First-principles data

Crystal & Symmetry & Functional & Elastic stiffness constant C44 [GPa] & Hill-averaged Poisson ratio & Polycrystalline longitudinal sound velocity [km/s] & Isotropic aggregate VS [km/s] & Debye temperature ΘD from the average sound velocity [K] \\
\hline
Al4Ir5Hf & P4/mmm & PET-OMat-S (machine-learned potential) & 93.58 & 0.293 & 5.061 & 2.737 & 373.6 \\
ZrGe2O6 & P-31m & SevenNet-0 (machine-learned potential) & 118.0 & 0.286 & 7.682 & 4.204 & 631.0 \\